## Au₅Sn₂ intermetallic in No. 123
r²SCAN+SOC results
density of states within about 0.2 eV of the Fermi level: 0.288 states/eV per atom

## LaAuGa₂ intermetallic in No. 166
PET-OMAD-S (machine-learned potential) results
energy of formation: -0.7 eV/atom

## Ti3ReNi2 in P4/mmm
MS-B86bl results
density of states within about 0.2 eV of the Fermi level: 1.014 states/eV per atom

## yttrium copper arsenide YCu₂As₂ in No. 164
LAK results
volume: 19 Å³/atom

## lanthanum scandium selenide LaScSe₂ in No. 166
PBEsol results
density of states within about 0.2 eV of the Fermi level: 0.574 states/eV per atom
mean Fermi velocity: 5.559 10⁵ m/s
Drude plasma energy (mean over directions): 5.081 eV
Drude plasma energy (in the basal plane): 4.898 eV
Drude plasma energy (along c): 5.429 eV
resistivity times mean free path, ρλ (mean over directions): 13.24 10⁻¹⁶ Ω m²

## ordered GaAlTe₁.₅S₁.₅ in No. 8
r²SCAN+D3(BJ) results
density: 4.598 g/cm³
mean distance to the nearest neighbour: 2.393 Å
lattice constant a: 20.32 Å
lattice constant b: 3.871 Å
lattice constant c: 6.178 Å
β of the conventional cell: 91.70 °

## lithium silver gallium sulfide LiAgGa₂S₄ in No. 121
r²SCAN+D3(BJ) results
remark: doubtful
hole mass (harmonic mean over directions): 0.967 m_e

## lanthanum copper mercury silicide LaCu₂HgSi in No. 107
HSE06 results
volume: 19 Å³/atom

## Cd₄SbAsCl₂ in No. 82
HSE06 results
energy of formation: -0.5 eV/atom

## Cs2KCo3Se6 in C2/m, -2.4% biaxial strain in the (100) plane
PBEsol results
theoretical band gap: 0.5 eV

## GdOCl in P4/nmm
TASK results
theoretical band gap: 2.7 eV

## KRbLaAsSe₄ in No. 10
r²SCAN results
volume: 31 Å³/atom